{"formula": "Ge₄SeS₃", "sg": "P1̄, triclinic", "case": "magnesium interstitial defect, an ordered alloy", "xc": "HSE06", "distance from the Mg atom to its nearest neighbour, S (charge +2) [Å]": 2.39}